Computed values

HSE run on phosphorus substituting for silicon with added hydrogen close to the interface of SiO2 with the (0001) and (000-1) faces of 4H-SiC, 4H-SiC(0001) Si-face/SiO2, interface no. 1, 0.8 Å on the semiconductor side (remark: one site in one model; shallow levels aren't counted; its depth differs with its charge) finished: stable charge state at the VBM of 4H-SiC = 2 e, thermodynamically stable charge state with the Fermi level at the 4H-SiC CBM = 0.00 e